{"formula": "V5B6", "sg": "I41/amd", "case": "dilute Cu solute", "xc": "r2SCAN", "copper heat of solution [eV]": 2.02, "enthalpy of solution of Cu at saturation [eV]": 2.02, "Cu-induced volume change per dopant atom [Å^3]": 0.2}
{"formula": "Ge1 Ti2", "sg": "P-62m", "xc": "the RPA on formation and cohesion (on r2SCAN's orbitals)", "RPA atomization energy per atom [eV/atom]": 5.00}
{"formula": "As1 Cr1 Nb10 Te15 V1", "sg": "Pm", "xc": "r2SCAN", "remark": "the magnetic order is undecided", "magnetization M [μB/atom]": 0.00}
{"formula": "B5 Li1 O10 Pb1", "sg": "P2_1/c", "xc": "r2SCAN", "ΔH_f [eV/atom]": -2.24}
{"formula": "Al1 Mg1 O6 Si1 Y1", "sg": "Ibca", "xc": "r2SCAN", "bulk modulus B_0 [GPa]": 171}
{"formula": "As2 Ga1 K1 Sr4 Te3", "sg": "P4_2/m", "xc": "r2SCAN+rVV10", "ΔH_f [eV/atom]": -1.45}
{"formula": "Ag11 As3 Ga1 Mo1 Se16", "sg": "Pm", "case": "(1 0 0)-oriented surface", "xc": "r2SCAN+rVV10", "surface energy σ [J/m^2]": 0.34}
{"formula": "O3 Sb1 Sr1", "sg": "P2_1/c", "case": "(1 0 1)-oriented surface", "xc": "r2SCAN", "remark": "perhaps lowered by a distortion", "surface energy σ [J/m^2]": 0.32}
{"formula": "W2Co3Si", "sg": "P63/mmc", "case": "(11-20) surface, no spin", "xc": "PBEsol", "surface energy σ [J/m^2]": 3.16}
{"formula": "BaAl4", "sg": "I4/mmm", "xc": "r2SCAN", "charge-current spin polarization P_j (majority spin positive) [%]": 0.00, "smallest unscreened plasma frequency for any polarisation direction [eV]": 2.25, "largest principal plasma frequency [eV]": 4.43, "electron mean free path–resistivity product λρ_0 [10⁻¹⁶ Ω m²]": 26.6, "best-axis ρλ product [10⁻¹⁶ Ω m²]": 20.7, "resistivity–mean free path product along the least favorable axis [10⁻¹⁶ Ω m²]": 62.6}
{"formula": "Cu1 Rb2 Sb1 Se4", "sg": "I-4", "case": "(3 0 1)-oriented surface", "xc": "r2SCAN", "remark": "may be polar", "surface energy σ [J/m^2]": 0.26}
{"formula": "Al4 Au1 Na3 O24 Si8", "sg": "P2", "xc": "r2SCAN", "magnetization M [μB/atom]": 0.00}
{"formula": "Cl2 Cs2 F4 Te1", "sg": "P-1", "xc": "r2SCAN", "ΔH_f [eV/atom]": -2.29}
{"formula": "Cu1 Hf1 In1 S3", "sg": "Cmcm", "case": "(0 1 0)-oriented surface", "xc": "r2SCAN+rVV10", "E_vac − E_VBM [eV]": 4.88}
{"formula": "Mg7Hg7ZnTcSe8S8", "sg": "Pm", "xc": "r2SCAN+rVV10", "D_calc [g cm⁻³]": 5.39, "cohesive energy (E_coh) [eV/atom]": 3.05}
{"formula": "MgMo2O5", "sg": "Cmcm", "xc": "r2SCAN+U", "bulk modulus B_0 [GPa]": 167}